cubic Cu3Fe4DyO12 (Im-3, #204), neutral copper monovacancy, 40 atoms per supercell
functional: GGA-PBEsol
average nearest-neighbor outward relaxation at the defect site: 0.070 Å
largest displacement of a host atom: 0.077 Å

TaMoSe3Te (Pmm2), neutral Mo-on-Ta antisite (next to 6 Se), 24-atom cell
functional: r²SCAN+rVV10
average nearest-neighbor outward relaxation at the defect site: -0.027 Å
largest displacement of a host atom: 0.031 Å

CuGaMg$_3$Y$_3$Zn (P3, trigonal), neutral Ga antisite on the Y site, 27-atom supercell
functional: r²SCAN
average nearest-neighbor outward relaxation at the defect site: -0.022 Å
largest displacement of a host atom: 0.170 Å

Ga$_7$Ni$_3$ (Im$\bar{3}$m, cubic), neutral Ni vacancy, 40-atom supercell
functional: r²SCAN
average nearest-neighbor outward relaxation at the defect site: -0.021 Å
largest displacement of a host atom: 0.081 Å